{"compound": "Pd9Ga2Sn", "space_group": "No. 123", "method": "r2SCAN", "closest Pd–Ga contact distance [Å]": 2.73, "nearest-neighbour spacing d(Pd–Pd) [Å]": 2.74, "closest Pd–Sn contact distance [Å]": 2.79}
{"compound": "SmTbN2", "space_group": "No. 166", "method": "r2SCAN", "closest Tb–N contact distance [Å]": 2.48, "closest Sm–N contact distance [Å]": 2.51}
{"compound": "CsRb3K4I8", "space_group": "No. 166", "method": "r²SCAN+rVV10", "closest K–I contact distance [Å]": 3.47, "closest Rb–I contact distance [Å]": 3.66, "closest Cs–I contact distance [Å]": 3.73}
{"compound": "Rb3CePm2Se6", "space_group": "No. 12", "method": "r²SCAN+rVV10", "closest Pm–Se contact distance [Å]": 2.96, "closest Ce–Se contact distance [Å]": 2.99, "closest Rb–Se contact distance [Å]": 3.42}
{"compound": "CsPb(BF4)Cl2", "space_group": "P-4m2", "method": "r2SCAN", "closest B–F contact distance [Å]": 1.40, "closest Pb–F contact distance [Å]": 2.78, "closest Pb–Cl contact distance [Å]": 2.86, "closest Cs–F contact distance [Å]": 3.26}
{"compound": "YCo5P3", "space_group": "Pnma", "method": "r2SCAN", "closest Co–P contact distance [Å]": 2.13, "closest Y–P contact distance [Å]": 2.78}
{"compound": "RbPb2BiO4", "space_group": "No. 5", "method": "r2SCAN", "closest Bi–O contact distance [Å]": 2.04, "closest Pb–O contact distance [Å]": 2.13, "closest Rb–O contact distance [Å]": 2.76}
{"compound": "Sr2InGa3", "space_group": "Cm", "method": "r2SCAN", "nearest-neighbour spacing d(Ga–Ga) [Å]": 2.66, "closest In–Ga contact distance [Å]": 2.84, "closest Sr–Ga contact distance [Å]": 3.22, "closest Sr–In contact distance [Å]": 3.26}